First-principles data

Formula & Symmetry & Case & Functional & Result \\
\hline
MgZnC2N4 & R-3m & 1 + 1 superlattice & PET-OMAD-S (machine-learned potential) & volume per atom 10.7 Å³ per atom \\
D019 MoIr3 & - & - & SOGGA11 & calculated E_gap 0.00 eV \\